Simulation summary

Sr3Cu3Zn (No. 160) | r2SCAN | density ρ: 4.39 g/cm³ | energy above the lowest-energy combination of other phases: 21 meV atom⁻¹ | E_coh per atom: 2.75 eV/atom | total density of states (TDOS) at EF: 0.57 per eV per atom
LuYRh2 (Fm-3m) | r2SCAN | density ρ: 10.14 g/cm³ | energy above the lowest-energy combination of other phases: 8 meV atom⁻¹ | E_coh per atom: 5.77 eV/atom | total density of states (TDOS) at EF: 0.37 per eV per atom